Calculated properties

According to r²SCAN+SOC, strontium manganite [R-3c, no. 167] (FM ordering) has a net magnetic moment μ of 0.60 μB per atom.
At the WC level, LuRh<sub>2</sub>Ni [P4/mmm, no. 123] (cell parameters taken from LuPt<sub>2</sub>Ni) shows a net magnetic moment μ of 0.00 μB per atom.
According to DFT-HSE06, Ba<sub>3</sub>MnSb<sub>2</sub>O<sub>6</sub> [P-3m1, no. 164] (pressure: 3 GPa) has a net magnetic moment μ of 0.36 μB per atom.
According to r²SCAN+rVV10, TiCu3 [Pm-3m] (on the lattice of TiPd3) has a net magnetic moment μ of 0.47 μB per atom.
At the PBE+U level, SrCu<sub>3</sub>V<sub>4</sub>O<sub>12</sub> [C2/m, no. 12] shows a net magnetic moment μ of 0.05 μB per atom.
According to DFT-r2SCAN, MnFe<sub>2</sub>PdNi<sub>2</sub> [Pmmm, no. 47] (pressure: 4.5 GPa) has a net magnetic moment μ of 0.00 μB per atom.
According to DFT-PBEsol, ScMn<sub>6</sub>Al<sub>2</sub>Ge<sub>4</sub> [P-6m2, no. 187] (FM ordering) has a net magnetic moment μ of 0.72 μB per atom.
At the v2-sregTM level, Co<sub>3</sub>Sn<sub>2</sub>Pd<sub>2</sub>Ni [P-4m2, no. 115] shows a net magnetic moment μ of 0.59 μB per atom.
According to DFT-PBEsol, Sr<sub>2</sub>FeTaO<sub>6</sub> [P4/mmm, no. 123] (biaxially strained by +1% in the (001) plane) has a net magnetic moment μ of 0.37 μB per atom.
At the DFT (LDA) level, CoPt<sub>2</sub> [I4/mmm, no. 139] (biaxially strained by -1% in the (001) plane) shows a net magnetic moment μ of 0.83 μB per atom.
At the HISS level, ScMnGe [I4/mmm, no. 139] shows a net magnetic moment μ of 1.61 μB per atom.
At the rev-vdW-DF2 level, MoVPt<sub>2</sub>Se<sub>8</sub> [P2, no. 3] shows a net magnetic moment μ of 0.05 μB per atom.